{"compound": "ordered TiMnCoSn₀.₇₅Ge₀.₂₅", "space_group": "P4̄3m", "method": "r2SCAN", "cell volume per atom [A^3/atom]": 13.2}
{"compound": "AuC₂SnZr₄", "space_group": "P6̄m2", "system": "neutral Zr vacancy (site 2 of 2), 32-atom cell", "method": "HSE06", "density of electronic states g(E) within roughly 0.4 eV on either side of the Fermi level [states/eV per atom]": 0.398}